Calculations on hexagonal CrPdAs (#189) with r²SCAN yield an As 4p electron count per atom (filled states) of 3.7 and an occupied As 4p band center relative to the Fermi level of -4.40 eV.
Calculations on orthorhombic CsMg(NH)(NH$_{2}$) (#62) with r²SCAN yield a Cs 5p electron count per atom (filled states) of 5.9, an occupied Cs 5p band centre relative to the VBM of -8.57 eV, a N 2p electron count per atom (filled states) of 4.7, an occupied N 2p band centre relative to the VBM of -2.41 eV, a H 1s electron count per atom (filled states) of 0.4 and an occupied H 1s band centre relative to the VBM of -5.85 eV.
Calculations on RbZn2P3O10 (C2/c) with r²SCAN yield a Rb 4p electron count per atom (filled states) of 6.0, an occupied Rb 4p band centre relative to the VBM of -8.07 eV, a Zn 3d electron count per atom (filled states) of 9.9, an occupied Zn 3d band centre relative to the VBM of -3.67 eV, a P 3p electron count per atom (filled states) of 1.1 and an occupied P 3p band centre relative to the VBM of -5.41 eV.
With r²SCAN, we obtain for monoclinic BaCu$_{2}$Ga$_{2}$ (#15) a Ba 5p electron count per atom (filled states) of 6.0, an occupied Ba 5p band center relative to the Fermi level of -13.90 eV, a Cu 3d electron count per atom (filled states) of 9.7, an occupied Cu 3d band center relative to the Fermi level of -3.29 eV, a Ga 4s electron count per atom (filled states) of 1.3 and an occupied Ga 4s band center relative to the Fermi level of -6.45 eV.